First-principles data

## gaseous Co(acac)(C4H6)⁺, quartet, cation of: (acetylacetonato)(butadiene)cobalt
B2GP-PLYP-D3(BJ)//ωB97X-D3(BJ) results
remark: a ground state's spin is unsure
electronic energy of the doublet relative to the quartet: 0.37 eV

## gaseous MnCp(CO)(NCMe)⁻, quartet, rearranged, anion of: (acetonitrile)(carbonyl)(cyclopentadienyl)manganese
ωB97M-V//ωB97X-D3(BJ) results
remark: a ground state's spin is unsure; spin-contaminated
electronic energy of the doublet relative to the quartet: 0.12 eV